Calculated properties

[r2SCAN+rVV10] triclinic MoSe₃SBr (P1̄): hull distance = 22 meV per atom, E_coh per atom = 3.58 eV per atom, mass density = 4.97 g/cm^3
[DFT (r2SCAN)] YNi8Si3 (C2/c): ħω_p = 2.21 eV, rms Fermi velocity ⟨v_F²⟩^(1/2) = 1.80 ×10⁵ m/s, product of electrical resistivity ρ and carrier mean free path λ = 20.0 ×10⁻¹⁶ Ω m², smallest principal plasma frequency = 2.07 eV, Drude plasma energy (maximum over directions) = 2.36 eV, ρ0λ along the best axis = 17.6 ×10⁻¹⁶ Ω m²
[DFT (r2SCAN)] trigonal ScRh₃Ga₂ (P3̄m1): modulus of the gallium nuclear quadrupole coupling e²Qq/h = 0.900 MHz, highest-frequency Ga NQR line = 0.450 MHz
[r2SCAN+rVV10] trigonal HgSbP (P3m1): ε2^inter(3 eV) = 14, ε2^inter(5 eV) = 5.7
[DFT (r2SCAN)] OsPS (P21/c): n(Os 5d) per atom summed over filled states = 7.0, occupied Os 5d band center relative to the valence band maximum = -2.81 eV, n(P 3p) per atom summed over filled states = 3.4, occupied P 3p band center relative to the valence band maximum = -3.84 eV, n(S 3p) per atom summed over filled states = 4.2, occupied S 3p band center relative to the valence band maximum = -5.17 eV
[DFT (r2SCAN)] monoclinic Ti₂Zn₂Al₇ (C2/m): ΔHf = -0.2 eV per atom
[r2SCAN+rVV10] monoclinic CaIn₂Bi₃ (C2/c): ε′(633 nm) = -20, imaginary permittivity ε″ at 633 nm = 21
[DFT (r2SCAN)] orthorhombic Co₃Rh₅ (Cmmm): resistivity × MFP, worst axis = 8.18 ×10⁻¹⁶ Ω m², transport spin polarisation = 0.0 %